Computed values

According to r²SCAN+SOC, cubic barium disilicide (remark: doubtful: it includes the strain energy of another functional's geometry) has a formation energy of -0.44 eV/atom. Experimentally, BaSi2 (Pnma) has a formation enthalpy of -36.6 kcal/mol (298 K).

According to DFT-LDA, ordered Mg0.5Hg0.5I (space group R-3m) (remark: doubtful: it includes the strain energy of another functional's geometry) has a formation energy of -0.88 eV/atom.

At the rVV10 level, MoVPt2Se8 (space group P2) shows a formation energy of -0.39 eV/atom.

According to PET-OMat-S (machine-learned potential), Ba2Cu3NiP8 (space group P-4m2) has a formation energy of -0.51 eV/atom.

At the MACE-MPA-0 (machine-learned potential) level, Cr5Al8 (space group R3m) shows a formation energy of -0.06 eV/atom. In experiments on it, the formation enthalpy is -197 kJ/mol (γ2).

At the r2SCAN meta-GGA level, ordered BaIn2.5Ga1.5 (space group P-4m2) shows a formation energy of -0.49 eV/atom.

At the r2SCAN meta-GGA level, Ru2Si (space group Pnma) shows a formation energy of -0.40 eV/atom.

At the r2SCAN meta-GGA level, Ta3TiMo5 (space group Cm) shows a formation energy of -0.12 eV/atom.